## CoNi3Sn4 (R3)
WC results
calculated band gap: 0.00 eV

## Al2SeS (P-3m1)
LDA results
calculated band gap: 1.07 eV

## monoclinic Mg1 O6 Sn2 Zn1 (Pm), uniaxially strained by +0.5% along [010]
HSE06@PBE results
calculated band gap: 2.09 eV

## orthorhombic Al1 In5 N6 (Amm2), at 1 GPa
vdW-DF-cx results
calculated band gap: 0.00 eV

## 51R-SiC (R3m), uniaxially strained by +0.75% along [0001]
r²SCANh results
calculated band gap: 2.92 eV
lab value: unstrained SiC (α, P63mc): band gap = 3.1 eV (300 K)

## cubic O6 Pb2 Ti1 Zr1 (Fm$\bar{3}$m)
r2SCAN results
calculated band gap: 2.78 eV

## cubic Fe3 Ni1 P1 (Pm$\bar{3}$m)
PBEsol results
calculated band gap: 0.00 eV

## Sn2CGe (R3m), +2% uniaxial strain along [1-100]
r2SCAN results
calculated band gap: 0.00 eV